Crystal	Symmetry	Theory	Result
Nb4BTe5	C2/m	r2SCAN	imaginary dielectric function ε2 (interband only) at 0.5 eV 24; imaginary dielectric function ε2 (interband only) at 0.75 eV 19; imaginary dielectric function ε2 (interband only) at 1 eV 20; imaginary dielectric function ε2 (interband only) at 1.25 eV 23; imaginary dielectric function ε2 (interband only) at 1.5 eV 17; imaginary dielectric function ε2 (interband only) at 2 eV 12
PbBe2(PO4)2	P21/c	r2SCAN	Pb 6s orbital occupancy per atom 1.9; Pb 6s-band center vs. VBM (occupied states) -4.65 eV; Pb 6p orbital occupancy per atom 0.7; Pb 6p-band center vs. VBM (occupied states) -3.10 eV; P 3p orbital occupancy per atom 1.1; P 3p-band center vs. VBM (occupied states) -5.21 eV